Simulation summary

Crystal, Space group, System, Theory, Remark, Result
Fe4CoNi, Pm, -, PBE, -, density of states within about 0.2 eV of the Fermi level 0.884 states/eV per atom; spin polarisation near the Fermi level -41.20 %; largest spin moment on one atom 2.547 μB
fluorite-type CoSi2, -, "ε_[111] = +2.4%, uniaxial", PBEsol, -, "density of states within about 0.2 eV of the Fermi level 0.343 states/eV per atom; mean Fermi velocity 7.444 10⁵ m/s; energy relative to the unstrained cell 5.658 meV/atom; uniaxial stress, positive in tension 5.755 GPa"
La2TiFeO6, R-3, (0001) plane strained biaxially by +2%, PBEsol, -, "density of states within about 0.2 eV of the Fermi level 0.282 states/eV per atom; spin polarisation near the Fermi level -100 %; largest spin moment on one atom 3.532 μB; energy relative to the unstrained cell 7.826 meV/atom; mean in-plane stress, positive in tension 5.690 GPa"
Sn3S2, P2_1/m, -, RPBE, doubtful, density of states within about 0.2 eV of the Fermi level 0.164 states/eV per atom
Pt3Se4Te2, C2/m, -, r2SCAN+rVV10, -, density of states within about 0.2 eV of the Fermi level 0.247 states/eV per atom
BiTaSe4, P-6m2, with the lattice vectors of BiTaS4, PBE+D3(BJ), -, density of states within about 0.2 eV of the Fermi level 0.795 states/eV per atom
ZrTi2N3, Immm, -3% uniaxial strain along [010], optB88-vdW, -, "density of states within about 0.2 eV of the Fermi level 0.414 states/eV per atom; energy relative to the unstrained cell 15.74 meV/atom; uniaxial stress, positive in tension -16.38 GPa"
HfTiSi2, P21/m, -, PBEsol, -, density of states within about 0.2 eV of the Fermi level 0.269 states/eV per atom
Cu2GeSTe2, P3m1, with the lattice vectors of Sn2GeSTe2, PBEsol, -, density of states within about 0.2 eV of the Fermi level 0.992 states/eV per atom
VWN2, Imm2, "ε_[100] = -2%, uniaxial", r2SCAN+rVV10, -, density of states within about 0.2 eV of the Fermi level 0.491 states/eV per atom; mean Fermi velocity 4.185 10⁵ m/s
HfNi2Sb, P63/mmc, -, PBE, -, density of states within about 0.2 eV of the Fermi level 0.675 states/eV per atom
RuTaO4, Cmmm, -, r²SCAN, -, density of states within about 0.2 eV of the Fermi level 0.334 states/eV per atom; spin polarisation near the Fermi level -74.14 %; largest spin moment on one atom 0.883 μB
W2AuAl5, P4/mmm, (001) plane strained biaxially by +1.5%, PBEsol, doubtful, density of states within about 0.2 eV of the Fermi level 0.209 states/eV per atom
CuSn, P6_3/mmc, with the lattice vectors of AuSn, WC, -, density of states within about 0.2 eV of the Fermi level 0.414 states/eV per atom; mean Fermi velocity 10.12 10⁵ m/s
TiTaCo6, P4/mmm, -, LDA, -, density of states within about 0.2 eV of the Fermi level 1.113 states/eV per atom; shear modulus (Hill average) 143.1 GPa; Young's modulus (Hill average) 366.2 GPa; elastic constant C11 404.1 GPa; elastic constant C12 213.6 GPa; elastic constant C13 214.2 GPa
ZrNbN2, P4/mmm, (001) plane strained biaxially by -3%, PBEsol, -, "density of states within about 0.2 eV of the Fermi level 0.379 states/eV per atom; mean Fermi velocity 9.243 10⁵ m/s; energy relative to the unstrained cell 51.77 meV/atom; mean in-plane stress, positive in tension -26.56 GPa"